Simulation summary

- ZnCo$_{2}$W (P4/mmm), -2.4% biaxial strain in the (001) plane: rMS-RPBEl DOS within ~0.2 eV of E$_{F}$ 0.612 states/eV per atom, mean carrier speed at the Fermi energy 4.560 10⁵ m/s, mean in-plane normal stress in the tension-positive convention -7.144 GPa
- ReTa$_{2}$ (I4/mmm), on the lattice of Ta2Cr: HSE12 DOS within ~0.2 eV of E$_{F}$ 0.237 states/eV per atom, mean carrier speed at the Fermi energy 9.830 10⁵ m/s, G$_{VRH}$ 175.8 GPa, E$_{VRH}$ 448.9 GPa, c$_{11}$ 625.1 GPa, c$_{12}$ 194.7 GPa
- BiLa$_{2}$O$_{2}$ (I4/mmm): DFT (LDA) DOS within ~0.2 eV of E$_{F}$ 0.164 states/eV per atom
- Ga$_{4}$ScZrLa$_{2}$ (P4/mmm): DFT-r2SCAN DOS within ~0.2 eV of E$_{F}$ 0.649 states/eV per atom